Simulation summary

## Zr4CdGa in I422, uniaxial [110] strain of +2%, laterally clamped
hybrid DFT (HSE06) results
density of states within about 0.2 eV of the Fermi level: 0.635 states/eV per atom
energy relative to the unstrained cell: 4.671 meV/atom
uniaxial stress, positive in tension: 3.356 GPa